First-principles data

crystal; space group; functional; result
Cu2 P1 Sb1 Sr2; P-6m2; r²SCAN; computed band gap 0.00 eV
Ca8 N4 Pt1; F-43m; r²SCAN; "nearest neighbours (Ca–N) 2.45 Å; nearest neighbours (Ca–Pt) 2.66 Å"
Bi1 C1 Sc4 Sn1; Cmcm; r²SCAN; energy of formation -0.85 eV per atom
Ca1 Ge1 P2; C2/c; r²SCAN shifted to the HSE06 gap; "refractive index at 589 nm (perpendicular to the ab plane) 3.45; refractive index at 589 nm (along a) 3.85; refractive index at 589 nm (along b) 3.86"
Au4 In3 Sb1; Pmm2; r²SCAN; "width of hyperbolic range 0.00 eV; mean interband ε2 from 800 to 2500 nm 72"
C10H8MnN6O4S2; P-1; r²SCAN+rVV10; "elastic constant (C45) 1.1 GPa; elastic constant (C46) 1.3 GPa; elastic constant (C56) 0.6 GPa"
Ge1 Ni4 Sb3 Sr2; P-4m2; r²SCAN; "unscreened plasma energy of free electrons 4.34 eV; least unscreened plasma energy over polarisations 3.20 eV; lowest plasmon 14.43 eV; plasmonic quality −ε1/ε2 at 633 nm 0.40; sunlight absorbed by an opaque piece 43 %; daylight through a 10 nm film 49 %"
La1 Mn1 N3; P-1; r²SCAN+SOC; "magnetic anisotropy constant 0.16 MJ/m³; magnetic anisotropy energy 0.069 meV per magnetic atom"
Bi1 Hf2 In1 Pt2; I-42d; r²SCAN; "gap slope with pressure 10.2 meV/GPa; computed gap slope with log volume -1.42 eV; computed least direct gap slope with log volume -1.42 eV; hydrostatic bulk modulus 138 GPa"
Ni2 Pd1 Te3; P2_1/m; HSE06; computed band gap 0.00 eV
Ag5 Au1 Sn2; Pbam; r²SCAN; "mean Bader basin volume (Ag) 17.9 Å³; mean Bader basin volume (Au) 21.4 Å³; mean Bader basin volume (Sn) 20.0 Å³"
F2 Na1 O2 P1; P-1; HSE06; "computed least direct gap 7.22 eV; computed band gap with spin-orbit coupling 7.22 eV"
Al2 La3 Sn3; Cmcm; r²SCAN; "mean Bader charge (La) 1.25 e; mean Bader charge (Al) 0.38 e; mean Bader charge (Sn) -1.51 e"
W3Mn; Pm-3n; r²SCAN; "interband ε2 (3 eV) 22; interband ε2 (5 eV) 14"
B4 Gd1 W1; Pbam; r²SCAN; "gap slope with pressure -6.2 meV/GPa; computed gap slope with log volume 1.39 eV; computed least direct gap slope with log volume 0.16 eV; log moment slope with log volume 0.03; hydrostatic bulk modulus 225 GPa"
La3YCo2; C2/m; r²SCAN; "plasma frequency 2.39 eV; rms Fermi velocity 2.57 ×10⁵ m/s; resistivity times mean free path 24.2 ×10⁻¹⁶ Ω m²; lowest plasma frequency 2.02 eV; highest plasma frequency 2.62 eV; resistivity times mean free path along best axis 20.9 ×10⁻¹⁶ Ω m²"